Simulation summary

We ran PBEsol on r²SCAN+rVV10 geometries on an m-Hf0.5Zr0.5O2 (-101) slab in vacuum (P21/c, 8 cation layers) (Hf and Zr in alternate planes, with 1 × (O replaced by NH) on each face per 35 Å² cell) (remark: not checked against measurements) and found that its γ_surf (mean of both faces, relative to the crystal and free NH3 and H2O at 0 K) is 1.85 J/m^2, its energy above the monoclinic bulk (space group P21/c), with NH3 and H2O referenced to the free molecules at 0 K is 506.2 meV per cation and its energy per O-to-NH exchange on the clean film by reaction with NH3 and loss of H2O (products minus reactants) is 0.982 eV.

When an isolated slab with 6 metal-atom layers built from bulk P42/nmc ZrO2 in the (110) orientation (indexed on a 3.6 × 3.6 × 5.2 Å cell, at -3% biaxial strain, bare) is calculated with LDA on r²SCAN+rVV10 geometries (remark: not checked against measurements; it may have no barrier to the lower form; only metastable), the γ_surf (mean of both faces, relative to the equally strained crystal) is 2.00 J/m^2, the energy above the unstrained bulk P21/c phase is 586.2 meV per cation and the magnitude of the vacuum potential step across the slab is 0.00 eV.